Computed values

According to PBEsol, wurtzite ZnO:Li (4.17% of cation sites) with compensating O vacancies (2.08% of O sites) (unstressed, disorder represented by a single Zn$_{46}$Li$_{2}$O$_{47}$ quasirandom cell) (remark: not checked against measurements) has a k_t² of 7.3 %.

According to LAK on r2SCAN geometries, an O atom (bonded to 2 In and 1 Ga; 2.48 Å from the defect) at an O vacancy (charge +2; the missing O was bonded to 4 In; nearest metals In at 2.3 Å, In at 2.3 Å, In at 2.5 Å, In at 2.7 Å and Ga at 3.8 Å) in In-Ga-O in the amorphous phase (In:Ga at. ratio 2:1) (remark: such values missed their lab check; a learned potential made the glass) has a C_Q (e²qQ/h) of ¹⁷O of 4.90 MHz.

At the LAK on r2SCAN geometries level, GaP (space group F-43m) doped with 3.9×10²⁰ cm⁻³ Ge occupying 1.56% of the P sublattice (periodically doped with neutral impurities, r2SCAN cell parameters from before doping, excluding SOC) (remark: not checked against measurements; its carriers are neither clearly free nor bound) shows an unfolded valence-band dispersion velocity relative to the undoped valence band, at the energy where one hole per dopant would be accommodated of 0.84, an unfolded VB spectral weight retention at the one-hole-per-dopant level of 62 %, a Ge-projected weight of the valence band at the energy reached by one hole per dopant of 12 % and a pristine-crystal projected weight of the VB on the substituted atom at the level one hole per dopant would reach of 1.1 %.

According to DD-PBE0 on HSE06 geometries, Lu on Hf's site next to Ti on Hf's site in monoclinic HfO2 (P21/c) (charge +1, spin 1, about C1 symmetry, nucleus: Hf with 7 O at 2.03 to 2.21 Å, 4.46 Å from the atom with the most spin) (remark: hardly checked against measurements for such a metal; the isotropic part lacks core polarization) has an A$_{iso}$(¹⁷⁷Hf) of -9.29 MHz and a ¹⁷⁷Hf anisotropic hyperfine parameter b (A∥ = a + 2b) of 0.58 MHz.

At the optB86b-vdW level, a bilayer of GaSe-type Ga2SSe (S-Ga-Ga-Se from the bottom) on PtSe2 in AbC BaaB stacking (sites lettered from the bottom, anions in capitals, strained to a common lattice) (remark: not checked against measurements; sensitive to the choice of valence shells) shows an energy relative to AbC AccA stacking of -3.73 meV per unit cell and a vertical distance between the nearest atomic planes of adjacent layers of 3.038 angstrom.

According to PBEsol ΔSCF on r2SCAN+rVV10 geometries, an F atom (bonded to Si of the surface) of reacted hexafluorobutadiene (split into C4F5 (on Si) and F (on Si)) on Si(100)-(2×1), with one OH and one H on each dimer, and every OH on the same side of the row (coverage 0.85 per nm²) (remark: not checked against measurements; the surface is metastable, as it has a lower form; other products may be lower) has a ΔBE F 1s vs. gaseous C$_{4}$F$_{6}$ reference (F bonded to C, r(F–C) 1.35 Å) of -3.62 eV.

At the transition-state theory with Eckart tunneling on PW6B95-D3(BJ)//ωB97X-D3(BJ) level, the gas-phase oxidative addition CoCl2 + CH3OH → CoH(CH3O)Cl2 (remark: the same calculation in ωB97M-V missed its lab check on rates; needs a change of spin, so may be far slower; may be far slower at low pressure; a path in another spin may be far faster) shows a doublet-channel log_10[k$_{∞}$(100 °C)/(cm³ molecule⁻¹ s⁻¹)] of -48.8, a doublet-channel log_10[k$_{∞}$(200 °C)/(cm³ molecule⁻¹ s⁻¹)] of -41.3, a doublet-channel log_10[k$_{∞}$(300 °C)/(cm³ molecule⁻¹ s⁻¹)] of -36.4 and a doublet-channel log_10[k$_{∞}$(400 °C)/(cm³ molecule⁻¹ s⁻¹)] of -32.8.

At the optB88-vdW on rev-vdW-DF2 geometries level, an ordered monolayer of the silanetriol C10H7F17O3Si (O-H* + R-Si(OH)3 → O-Si(OH)2R* + H2O, R = 1H,1H,2H,2H-perfluorodecyl) on 4H-SiC(0001), with one OH on each top Si atom (remark: not checked against measurements; on the hexagonally stacked one of this polytype's two terraces; the silanes aren't cross-linked; a small difference, which magnifies errors; at one density or more, the reference surface relaxed to a lower form) shows a ΔE$_{rxn}$ per additional molecule for a coverage change from 2.44 to 3.05 nm⁻² (exothermic if negative) of -0.8 eV and a ΔE$_{rxn}$ per additional molecule for a coverage change from 3.05 to 3.49 nm⁻² (exothermic if negative) of -1.4 eV.

According to r²SCAN, ferroelectric orthorhombic HfO$_{2}$ (space group Pca21) with 3.12% of the anion sites occupied by Se (Hf$_{32}$O$_{62}$Se$_{2}$ cell at its equilibrium lattice parameters) (remark: not checked against measurements) has a Hill average of the bulk modulus, K$_{H}$ of 207 GPa and a shear modulus (Voigt–Reuss–Hill average) of 100 GPa.

According to r2SCAN+rVV10, Fe_3/α-cristobalite SiO$_{2}$(101) with 4.9 single Si–OH groups per nm² (remark: this method missed its lab check; reactions weren't searched for, so a lower one may exist) has an energy of the surface-bond-breaking configuration relative to the lowest-energy intact configuration of -1.50 eV.

At the optB88-vdW on rev-vdW-DF2 geometries level, an ordered monolayer of the phosphonic acid C11H26NO3P (R-PO(OH)2 → RPO3H* + ½ H2, R = 11-aminoundecyl) on bare Al(111) surface (molecules packed at 3.63 per nm², 1 to a cell) (remark: not checked against measurements; a thicker slab binds a little more weakly) shows a SAM formation energy per molecule vs the unfunctionalized surface and gas-phase precursor (negative if exothermic) of -4.00 eV.

According to r2SCAN+rVV10//rev-vdW-DF2, *HCOOH → *COOH + *H on CO*-precovered Ir(111), 3.9 CO* nm⁻² (supercell area of 1.03 nm²) (remark: the same calculation in rev-vdW-DF2 missed its lab check on clean surfaces' barriers) has a forward barrier E$_{a}$,fwd, referenced to the adsorbed reactant of 0.75 eV, a reverse E$_{a}$ relative to isolated adsorbed products of 1.39 eV and a change in apparent activation energy relative to the clean surface, both measured from the gas phase of 0.13 eV.

At the r2SCAN-D4/SMD//B3LYP-D4 level, the aqueous cleavage of the Si-N bond of Si(NH2)2(OH)-NHSiH3 (a cluster model of silicon nitride) by acid hydrolysis with H3O⁺ (1 further explicit water, etchant at 1 mol/L, associative path) (remark: this method missed its lab check; with so few waters the separated reactants lie too high, so the etchant seems too reactive) shows a G(INT3, adduct) − G(separated reactants) at 25 °C of -70.6 kJ/mol, a G$_{rel}$ of the 4th TS (Si–N bond-breaking step, 25 °C, separated reactants as reference) of -53.2 kJ/mol and a Gibbs free energy change from the separated reactants to the product complex at 25 °C of -134.2 kJ/mol.

According to BEEF-vdW on rev-vdW-DF2 geometries, an ordered monolayer of the sulfonic acid C6H6O3S (R-SO3H → RSO3* + H*, R = phenyl, H* on a surface anion) on pristine (110) surface of rutile GeO$_{2}$ (molecules packed at 2.8 per nm², 1 to a cell) (remark: this kind of calculation missed its lab check; sensitive to the slab's thickness; such changes were mostly too negative) has a work function shift ΔΦ on coating (vacuum-level step, excluding band bending) of -2.36 eV.

At the optB88-vdW//rev-vdW-DF2 level, CH$_{3}$Br* on Al-terminated D0₂₃ (tI16) ZrAl$_{3}$(110) (remark: the same calculation in rev-vdW-DF2 missed its lab check on binding energies) shows a ΔG of adsorption at 200 °C and a pressure of 10 Pa, harmonic adsorbate model of 0.60 eV, a ΔG of adsorption at 300 °C and a pressure of 10 Pa, harmonic adsorbate model of 0.81 eV and a ΔG of adsorption at 400 °C and a pressure of 10 Pa, harmonic adsorbate model of 1.01 eV.

At the rev-vdW-DF2 level, the overall reaction HfBr$_{4}$(g) + (4/3) Si$_{3}$H$_{8}$(g) = HfSi$_{2}$(s) + 2 SiBr$_{2}$(g) + (16/3) H$_{2}$(g) (remark: this method missed its lab check, putting depositions too far uphill) shows a reaction energy (electronic) of 2.74 eV, a reaction Gibbs energy at 200 °C with all gaseous species at partial pressures of 1 bar of -0.17 eV, a reaction Gibbs energy at 300 °C with all gaseous species at partial pressures of 1 bar of -0.71 eV and a reaction Gibbs energy at 400 °C with all gaseous species at partial pressures of 1 bar of -1.26 eV.

According to r2SCAN + transition-state theory, an interstitial O2 molecule in amorphous In-Ga oxide (In:Ga = 1:1) (mean over sites beside voids) (remark: a learned potential made the glass; not checked against measurements; only 4 of 8 sites gave a value; it may sooner change its charge at most sites; a lower hop is often missed; one hop doesn't show how mobile it is) has a log₁₀(k/s⁻¹) of the lowest-barrier O$_{2}$ migration hop at 100 °C, q = 0 of -20.5, a log₁₀(k/s⁻¹) of the lowest-barrier O$_{2}$ migration hop at 250 °C, q = 0 of -11.1 and a log₁₀(k/s⁻¹) of the lowest-barrier O$_{2}$ migration hop at 400 °C, q = 0 of -5.9.

At the DD-PBE0 on HSE06 geometries level, Pt replacing Al (Pt$_{\mathrm{Al}}$) in wurtzite AlN (P6$_{3}$mc, No. 186) (charge -1, spin 1, about Cs symmetry, nucleus: N with 4 Al at 1.90 to 1.91 Å, 3.05 Å from the atom with the most spin) shows a ¹⁴N isotropic hyperfine coupling constant of 6.50 MHz, a nitrogen-14 anisotropic hyperfine parameter (A∥ − a)/2 of 1.03 MHz and a Voronoi atomic spin population ρ of 0.044 electrons.

At the harmonic transition-state theory on RPBE//rev-vdW-DF2 level, the reaction HCOOH* → COOH* + H* on Mo(110) precovered with 3.6 PF3 per nm² (1.12 nm² cell) (remark: any barrier to entering the layer is left out) shows a common logarithm of the reaction probability per surface collision from the gas phase at 300 °C, layer blocking not included of -0.2.

At the ωB97X-D3(BJ) level, an intermediate of the gas-phase reaction Hf(CH3O)3Cp + SiH(OSiH3)3 → HfH(CH3O)2Cp + Si(OCH3)(OSiH3)3 (singlet, with both the old and the new bonds; second reactant: a molecular model of a hydride; surface modeled: silica) shows a silicon–oxygen distance for the bond that the reaction forms of 1.83 angstrom and a Si-O MBO (bond formed on reaction) of 0.67.

At the PBEsol on HSE06 geometries level, Mn replacing Ti (Mn$_{\mathrm{Ti}}$) in anatase TiO$_{2}$ (charge 0, spin 3/2, about D2d symmetry, nucleus: Mn with 6 O at 1.89 to 1.90 Å, part of the defect and with the most spin) (remark: not checked against measurements) shows a ⁵⁵Mn quadrupole coupling constant C$_{Q}$ of -15.6 MHz.

At the G0W0@ωB97X-D3(BJ)//ωB97X-D3(BJ) level, gaseous Mo(MeCp)2 (name: bis(methylcyclopentadienyl)molybdenum) (remark: not checked against measurements) shows a binding energy of occupied level 1 counted down from the HOMO, degenerate levels counted once of 5.6 eV, a binding energy of occupied level 2 counted down from the HOMO, degenerate levels counted once of 6.4 eV, a binding energy of occupied level 3 counted down from the HOMO, degenerate levels counted once of 6.7 eV, a binding energy of occupied level 4 counted down from the HOMO, degenerate levels counted once of 6.8 eV, a binding energy of occupied level 5 counted down from the HOMO, degenerate levels counted once of 8.2 eV and a binding energy of occupied level 6 counted down from the HOMO, degenerate levels counted once of 8.4 eV.

According to LAK on r2SCAN geometries, an O atom (bonded to 1 In and 2 Ga; 1.76 Å from the defect) at interstitial H (charge +1; as a hydroxyl; nearest metals Ga at 2.5 Å, In at 2.6 Å, Ga at 2.6 Å, Ga at 2.7 Å and In at 2.8 Å) in In-Ga-O in the amorphous phase (In:Ga at. ratio 1:5) (remark: such values missed their lab check; a learned potential made the glass) has a C_Q (e²qQ/h) of ¹⁷O of 4.66 MHz.

According to DD-PBE0 on HSE06 geometries, a C–Mg defect pair (C$_{\mathrm{N}}$–Mg$_{\mathrm{Si}}$) in β-Si$_{3}$N$_{4}$ (charge 0, spin 1/2, on the N site with 3 Si at a mean 1.73 Å, about C1 symmetry, nucleus: Si with 3 N at 1.71 to 1.73 Å and 1 C at 1.91 Å, 1.91 Å from the atom with the most spin, the lower in isotropic coupling's size of 2 such) has a Voronoi atomic spin population ρ of 0.006 electrons.

According to r²SCAN, an O atom (bonded to 1 In and 2 Ga; 2.60 Å from the defect) at an O vacancy with one H 2.1 Å away (charge -1; as H on metal; the missing O was bonded to 1 In and 2 Ga; the metals nearest to the vacant site are Ga at 1.6 Å, Ga at 1.6 Å, In at 2.3 Å, Ga at 3.5 Å and Ga at 3.8 Å) in amorphous In-Ga-Zn-O (In:Ga:Zn = 2:3:1) (remark: such values missed their lab check; a learned potential made the glass; metals trap two of the electrons, and in HSE06 such forms are almost never as stable as charge +1) has a C_Q (e²qQ/h) of ¹⁷O of 4.64 MHz and a quadrupole asymmetry parameter η of 0.34.

At the HSE06 level, a normal Si–Si bond in the vicinity of the Si$_{0.75}$Ge$_{0.25}$(001)/SiO$_{2}$ interface (Si$_{0.75}$Ge$_{0.25}$ at the in-plane lattice constant of Si) (1.5 Å into the Si0.75Ge0.25 from interface 1, total charge 0, reaction: Si-Si + H2O → Si-OH + H-Si) (remark: one path at one site in one model; not checked against measurements) shows an initial-state energy relative to the isolated neutral site and gas-phase H$_{2}$O of 0.02 eV and a final-state energy relative to the isolated neutral site and gas-phase H$_{2}$O of 0.07 eV.

According to rev-vdW-DF2, the elementary step CH$_{2}$CHCHCH* → CHCHCHCH* + H* at the Hf/N-terminated (100) surface of HfN (remark: this method missed its lab check) has a forward barrier E$_{a}$,fwd, referenced to the adsorbed reactant of 1.03 eV.

According to PBEsol on rescaled r2SCAN geometries, a free-standing 2.98 nm thick (001) film of TiSi2 (Fddd) (with a the shortest axis and c the longest, 14 atomic layers, with 5.1 H atoms/nm² adsorbed in an ordered layer on the top face) (remark: not checked against measurements) has an adsorption energy per H atom relative to ½ H$_{2}$ (negative = bound, no ZPE) of -0.23 eV.

At the HISS level, NH$_{2}$-decorated Si dangling bond with three Si back-bonds near the Al$_{2}$O$_{3}$/Si(001) interface (0.9 Å below the upper Al$_{2}$O$_{3}$/Si(001) interface (interface 1), in the Si) (remark: one site in one model; the site was built around H, so may be tight; a lower structure may be missing; the passivant also bonds to other atoms; its depth differs with its charge; not checked against measurements) shows an energy of the passivation reaction with N$_{2}$ and H$_{2}$ molecules as atom reservoirs, Fermi level at the mid-gap of Si, exothermic < 0 of -2.45 eV and a defect passivation energy with NH$_{3}$ as the reactant and 1/2 H$_{2}$ as the byproduct (Fermi energy at the center of the silicon bandgap, negative if exothermic) of -1.22 eV.

According to r²SCAN, an O atom (bonded to 3 Ga; 3.22 Å from the defect) at an O vacancy (charge +2; the missing O was bonded to 3 Ga; nearest metals Ga at 2.0 Å, Ga at 2.1 Å, Ga at 2.7 Å, Ga at 2.9 Å and Ga at 3.3 Å) in amorphous Ga-Zn oxide (Ga:Zn = 5:1) (remark: such values missed their lab check; a learned potential made the glass; includes a lasting rearrangement of the glass) has a C_Q (e²qQ/h) of ¹⁷O of 5.71 MHz and a quadrupole asymmetry parameter η of 0.34.

According to DD-r2SCAN + one-dimensional multiphonon theory with HSE06 coupling, S on O's site in HfZrO4 (Pc) (on the O site with 2 Hf + 1 Zr neighbours at a mean 2.11 Å, net spin 1 μB at charge +1 and 0 μB at charge 0) (remark: one charge is never the lowest (negative U); the host also self-traps holes; from an extrapolated curve; such values missed their lab check badly, and real capture can be far faster) has a hole-capture cross section of the 0 charge state at 300 K, direct multiphonon process of 7.2e-18 cm².

At the ωB97M-V/SMD//B3LYP-D4 level, HF$_{2}$⁻-induced Ge–O bond breaking in the oxidized-SiGe model compound Ge(OH)$_{3}$-OSiH$_{3}$ in water (no extra explicit waters, [etchant] = 1 mol/L, by an associative mechanism) (remark: this method missed its lab check; with so few waters the barrier may be far off) shows a maximum Gibbs energy rise from the reactants or any minimum to a later transition state at 25 °C of 29.9 kJ/mol, a decadic logarithm of the Eyring–Polanyi rate per bond in s⁻¹ at 25 °C with etchant at 1 mol dm⁻³ of 7.6 and a log10 of the bimolecular Eyring rate constant per bond (L mol⁻¹ s⁻¹, 25 °C, dilute limit) of 9.0.